α-quartz SiO2 (P3221), Ge on Si's site next to interstitial Cu, charge 0, spin 1/2, about C1 symmetry, nucleus: O with 2 Si at 1.65 to 1.66 Å and 1 Cu at 1.98 Å, 1.98 Å from the atom with the most spin
functional: DD-PBE0 on HSE06 geometries
remark: this charge is never the stable one; the sign means little, as η is near 1
quadrupole coupling eQVzz/h of ¹⁷O: 4.79 MHz

monoclinic ZrO2 (P2_1/c), Si-on-Zr substitution complexed with a Ca-on-Zr substitution, charge -1, spin 1/2, about C1 symmetry, nucleus: O with 1 Si at 1.69 Å, 1 Zr at 2.16 Å and 1 Ca at 2.61 Å, 2.13 Å from the atom with the most spin
functional: r2SCAN on HSE06 geometries
remark: this charge is never the stable one
quadrupole coupling eQVzz/h of ¹⁷O: 5.68 MHz
net spin on the atom (in its Voronoi cell): 0.320 electrons

m-HfO2, Si-on-Hf substitution complexed with a Sc-on-Hf substitution, charge 0, spin 1/2, about C1 symmetry, nucleus: O with 1 O at 2.10 Å and 3 Hf at 2.10 to 2.16 Å, 2.1 Å from the atom with the most spin
functional: r2SCAN on HSE06 geometries
remark: a lower, rearranged state exists
quadrupole coupling eQVzz/h of ¹⁷O: -5.78 MHz
net spin on the atom (in its Voronoi cell): 0.445 electrons

α-Al2O3 (R-3c), Ga-on-Al substitution complexed with a C-on-O substitution, charge 0, spin 1, about C1 symmetry, nucleus: O with 4 Al at 1.86 to 2.06 Å, 2.6 Å from the atom with the most spin
functional: r2SCAN on HSE06 geometries
quadrupole coupling eQVzz/h of ¹⁷O: 2.41 MHz
net spin on the atom (in its Voronoi cell): 0.064 electrons

ZrHfO4 (Pc), Ta-on-Hf substitution complexed with a Sc-on-Hf substitution, polar orthorhombic phase, Hf and Zr in alternate (001) planes, charge -1, spin 1/2, about C1 symmetry, nucleus: O with 1 Ta at 2.13 Å, 2 Zr at 2.15 to 2.24 Å and 1 Hf at 2.25 Å, 2.13 Å from the atom with the most spin
functional: r2SCAN on HSE06 geometries
quadrupole coupling eQVzz/h of ¹⁷O: 0.89 MHz
net spin on the atom (in its Voronoi cell): 0.038 electrons

ZnO, N interstitial, charge 0, spin 1/2, about Cs symmetry, nucleus: O with 4 Zn at 1.96 to 1.97 Å, 3.21 Å from the atom with the most spin, mean of 2 alike
functional: DD-PBE0 on HSE06 geometries
remark: the sign means little, as η is near 1
quadrupole coupling eQVzz/h of ¹⁷O: 0.70 MHz

α-quartz GeO2 (P3121), F on O's site next to Si on Ge's site, charge 0, spin 1/2, about C1 symmetry, nucleus: O with 2 Ge at 1.74 to 1.75 Å, 3.37 Å from the atom with the most spin
functional: r2SCAN on HSE06 geometries
remark: this charge is never the stable one
quadrupole coupling eQVzz/h of ¹⁷O: -7.42 MHz
net spin on the atom (in its Voronoi cell): 0.010 electrons

HfSiO4 (I4_1/amd), O vacancy complexed with a Ti-on-Hf substitution, charge -1, spin 1/2, about Cs symmetry, nucleus: O with 1 Si at 1.64 Å, 1 Hf at 2.09 Å and 1 Ti at 2.21 Å, 2.21 Å from the atom with the most spin
functional: DD-PBE0 on HSE06 geometries
remark: the sign means little, as η is near 1
quadrupole coupling eQVzz/h of ¹⁷O: -3.35 MHz